Calculated properties

r2SCAN+rVV10 with HSE06 band edges gives the P_{Se} defect in As2Se3 (diarsenic triselenide) (C2/m, No. 12) (Wyckoff site 4i, x = 0.27, y = 0, z = 0.33) a trap level Et − Ev (+1/-1) of 0.16 eV and a trap depth Ec − Et (+1/-1) of 0.89 eV.
r2SCAN with HSE06 band edges gives Ta vacancy in Ba2YTaO6 (Fm-3m) (in the growth that favours it most) (remark: The perfect crystal gains by a distortion that a defect or a carrier set off in another calculation, so it is probably unstable at 0 K, and these numbers are for the undistorted form) a formation energy ΔEf with the Fermi level at the center of the bandgap of 3.94 eV.